BEEF-vdW run on Ta2Nb2Cr6CoNi [P2/m] (remark: doubtful: the cells may be in different spin or electronic states, so their differences needn't come from the stated change) finished: near-Fermi-level density of states (DOS, window half-width ≈ 0.4 eV) = 1.261 states/eV per atom
MS0 run on Ca2MgIn3Zn8 [P-4m2] (remark: doubtful) finished: near-Fermi-level density of states (DOS, window half-width ≈ 0.4 eV) = 0.363 states/eV per atom